First-principles data

Formula, Case, Functional, Remark, Result
Ti(NMe2)4 adsorbed on bare Ni(111), "coverage 1.20 per nm², intact", r²SCAN+rVV10, this method missed its lab check, adsorption energy (negative if bound) -2.46 eV
"Sn(OH)3(OSn(OH)3) → Sn(OH)3(OP(O)(OH)2) step in water (H3PO4 consumed, Sn(OH)4 produced)", "undissociated molecules at 1 mol/L in pure water, no explicit solvent", ωB97M-V/SMD//B3LYP-D4, checked against only a few measurements, Gibbs energy of reaction at 25 °C -15.8 kJ/mol; electronic energy of reaction -6.9 kJ/mol
Sn in place of one Ti atom 4.0 Å below the Al-terminated Al3Ti(110) surface, Sn relaxes off the site, RPBE on rescaled rev-vdW-DF2 geometries, the same calculation in rev-vdW-DF2 missed its lab check on pure metals, "substitution energy (Sn taken from solid α-Sn, Ti returned to solid Ti) 2.32 eV"
(2×1) reconstruction of clean Si(001), "band of the scissor of SiH2 bonded to Ge and Si (mixed with the scissor of SiH2 bonded to Si; one mode per cell) at the reacting site after the step Si2H6(g) → Si2H5* + H* (at the two atoms of one dimer (bare Si and bare Ge)), 2.4 nm² cell", r²SCAN+rVV10, the product may have lower forms, harmonic wavenumber 913 cm-1; harmonic wavenumber with D in place of H 664 cm-1
Ge vacancy near the pseudomorphic Si0.5Ge0.5/Si(001) interface, "3.5 Å into the Si0.5Ge0.5 from interface 1, at a site bonded to 2 Ge + 2 Si", r2SCAN, one site in one model; shallow levels aren't counted; a nearby site is lower; a lower state of another sort isn't counted, stable charge with the Fermi level at the VBM of Si0.5Ge0.5 0.00 e; stable charge with the Fermi level at the CBM of Si0.5Ge0.5 -2 e
"vacancy-compensated Sc-doped Pca2₁ Hf0.5Zr0.5O2, Sc on 6.25% of cation sites and vacancies on 1.56% of O sites", "(111) film at -3% biaxial strain, one quasi-random Hf15Zr15Sc2O63 cell, single domain, axis 1 the long one and 3 along the polarization as counted from fluorite", PBEsol, not checked against measurements, piezoelectric constant e33 -1.99 C/m²; piezoelectric constant e31 -0.59 C/m²; piezoelectric constant e32 -1.72 C/m²; piezoelectric constant e15 -0.04 C/m²; piezoelectric constant e24 0.82 C/m²
m-HfO2, "Ru substituting for Hf, charge +2, spin 1, about C1 symmetry, nucleus: O with 1 Ru at 1.91 Å and 2 Hf at 2.19 Å, 1.91 Å from the atom with the most spin", HSE06, -, principal ¹⁷O hyperfine value (smallest in size) -0.62 MHz; principal ¹⁷O hyperfine value (middle in size) 11.6 MHz; principal ¹⁷O hyperfine value (largest in size) -37.1 MHz; core-polarization part of the isotropic ¹⁷O hyperfine coupling 14.5 MHz
the gas-phase silylation Ga(C2H5)3 + SiH4 → Ga(C2H5)2(SiH3) + C2H6, -, transition-state theory with Eckart tunneling on r²SCAN-D4//ωB97X-D3(BJ), not checked against measurements, "log10 of the rate constant in cm³ molecule⁻¹ s⁻¹ (100 °C, high-pressure limit) -27.6; log10 of the rate constant in cm³ molecule⁻¹ s⁻¹ (200 °C, high-pressure limit) -24.6; log10 of the rate constant in cm³ molecule⁻¹ s⁻¹ (300 °C, high-pressure limit) -22.6; log10 of the rate constant in cm³ molecule⁻¹ s⁻¹ (400 °C, high-pressure limit) -21.1"